formula, symmetry, case, method, remark, result
barium scandium aluminum oxide (Ba6Sc2Al4O15), P2/c, "La incorporated on the Ba sublattice (LaBa), site 4g at 0.5 0.25 0.58, in the growth that favours it most", r2SCAN with HSE06 band edges, -, charge-state +1 formation energy (E_F at the VB maximum) -3.80 eV; charge-state 0 formation energy (E_F at the VB maximum) 0.96 eV; charge-state -1 formation energy (E_F at the VB maximum) 6.19 eV
BaBi2B4O10, P2_1/c, "vanadium incorporated on the Bi sublattice, site 4e at 0.27 0.65 0.63, in the growth that favours it most", r2SCAN with HSE06 band edges, -, charge-state +2 formation energy (E_F at the VB maximum) -2.61 eV; charge-state +1 formation energy (E_F at the VB maximum) -0.51 eV; charge-state 0 formation energy (E_F at the VB maximum) 1.68 eV; charge-state -1 formation energy (E_F at the VB maximum) 4.97 eV; charge-state -2 formation energy (E_F at the VB maximum) 9.68 eV; charge-state -3 formation energy (E_F at the VB maximum) 13.30 eV
minrecordite CaZn(CO3)2, -, "interstitial Zn (Zn_i), in the growth that favours it most", r2SCAN with HSE06 band edges, further charges may be stable, charge-state +1 formation energy (E_F at the VB maximum) 0.71 eV
Ag6W3O8(TeO3)4, C2/c, "Nb on W's site, site 8f at 0.16 0.31 0.34, in equilibrium with the phases into which the crystal would decompose", r2SCAN with HSE06 band edges, further charges may be stable, charge-state +1 formation energy (E_F at the VB maximum) 1.75 eV; charge-state 0 formation energy (E_F at the VB maximum) 0.97 eV; charge-state -1 formation energy (E_F at the VB maximum) 2.00 eV
Ba3Sr3Sb2N2, P6_3/mmc, "C incorporated on the N sublattice (CN), in the growth that favours it most", r2SCAN+rVV10 with HSE06 band edges, -, charge-state +2 formation energy (E_F at the VB maximum) 0.07 eV; charge-state 0 formation energy (E_F at the VB maximum) 1.77 eV
cubic strontium titanium trioxide, -, "Al incorporated on the Ti sublattice (AlTi), in the growth that favours it most", r2SCAN with HSE06 band edges, "further charges may be stable; The perfect crystal gains by a distortion that a defect or a carrier set off in another calculation, so it is probably unstable at 0 K, and these numbers are for the undistorted form", charge-state -1 formation energy (E_F at the VB maximum) 1.57 eV
smirnite (Bi2O2(TeO3)), -, "Fe incorporated on the Te sublattice (FeTe), in the growth that favours it most", r2SCAN+rVV10 with HSE06 band edges, -, charge-state +2 formation energy (E_F at the VB maximum) -0.41 eV; charge-state +1 formation energy (E_F at the VB maximum) 1.67 eV
Ag2GeO3 (silver metagermanate), P2_12_12_1, "Cl incorporated on the O sublattice (ClO), site 4a at 0.15 0.92 0.96, in equilibrium with the phases into which the crystal would decompose", r2SCAN with HSE06 band edges, further charges may be stable, charge-state +1 formation energy (E_F at the VB maximum) 1.03 eV